First-principles data

Within RPBE//rev-vdW-DF2, the reaction (CH3)3CNH2* → CH3C(CH2)(CH3)NH2* + H* on Ru(0001) precovered with 5.9 CH3 per nm² (1.02 nm² cell) is found to have an energy of the transition state less that on the clean surface, both relative to the gas of 1.14 eV.
(CH₃)₃CNH₂* → CH₃C(CH₂)(CH₃)NH₂* + H* on Rh(111) with 1.3 hfac ligands per nm² preadsorbed (1.57 nm² cell, hfac: hexafluoroacetylacetonate) was studied in RPBE//rev-vdW-DF2 (remark: the clean surface's cell may differ in width), where its energy of the transition state less that on the clean surface, both relative to the gas equals -0.18 eV.
the reaction MoCl4* + Al* → MoCl3* + AlCl* on Mo(110) precovered with 14.3 Al per nm² (1.12 nm² cell) was studied in r2SCAN+rVV10//rev-vdW-DF2 (remark: the same calculation in rev-vdW-DF2 missed its lab check on clean surfaces' barriers; the clean surface's value is doubtful; the barrier may be too low, as DFT didn't follow the whole path), where its energy of the transition state less that on the clean surface, both relative to the gas equals 2.65 eV.